According to r2SCAN-D4/SMD//B3LYP-D4 with no outer waters and a literature proton hydration energy, the aqueous equilibrium [Sn(C6H4O2)(OH)2(H2O)2] ⇌ [Sn(C6H4O2)(OH)3(H2O)]⁻ + H⁺ (ligand, in any protonation state: catecholate) (remark: the same calculation in ωB97M-V/SMD missed its lab check; the method's mean absolute error on like measurements is 4.0 log units) has a pK_a at 25 °C of 2.4. At the PBE0-D3(BJ)/SMD//B3LYP-D4 with no outer waters and a literature proton hydration energy level, the aqueous equilibrium [Pt(C2O4)(H2O)2] ⇌ [Pt(C2O4)(OH)(H2O)]⁻ + H⁺ (ligand, in any protonation state: oxalate) (remark: the same calculation in ωB97M-V/SMD missed its lab check; the method's mean absolute error on like measurements is 4.1 log units) shows a pK_a at 25 °C of 4.5.